Calculated properties

Calculations on the (10-10) surface plane of hexagonal BaNi2Si (space group P6_3/mmc) (13.9 Å thin film) with PBEsol yield a work function of 3.04 eV. With WC, we obtain for the (1 0 0) surface plane of tetragonal BaMgCuAs2 (space group I-4m2) (8.4 Å thin film) a work function of 3.05 eV. With PBEsol, we obtain for the (0 0 1) surface plane of monoclinic SrCu2In5 (space group C2/m) (4.0 Å thin film) a work function of 4.13 eV. Calculations on the (11-20) surface of Ti2VMoC4 (space group R3m) (4.5 Å film) with r2SCAN yield a work function of 4.12 eV. Calculations on the (10-10) surface plane of trigonal NiCu2Zn3 (space group P-3m1) (10.6 Å thin film) with r2SCAN yield a work function of 4.43 eV. Calculations on the (0 1 0) surface plane of orthorhombic SrAuP (space group Cmc2_1) (11.5 Å thin film) with LDA yield a work function of 4.17 eV. With HSE12s, we obtain for the (0 0 1) surface plane of tetragonal YRe4Si2 (space group P4_2/mnm) (6.2 Å thin film) a work function of 4.73 eV. With PBEsol, we obtain for the (100) surface of TaPd (space group P4/nmm) (4.9 Å film) a work function of 4.27 eV. With PBEsol, we obtain for the (110) surface of SrCd2 (space group Imma) (4.3 Å film) a work function of 2.95 eV. With LDA, we obtain for the (1 1 0) surface plane of orthorhombic Ga2AlN3 (space group C222_1) (4.2 Å thin film) (remark: doubtful) a work function of 5.83 eV. With r2SCAN, we obtain for the (0 1 0) surface plane of orthorhombic Ti2Ru (space group Cmcm) (19.8 Å thin film) a work function of 4.41 eV. Calculations on the (1 0 0) surface plane of tetragonal Ti2TaNi2Al5 (space group P4/mbm) (4.3 Å thin film) with HSE12s yield a work function of 4.05 eV.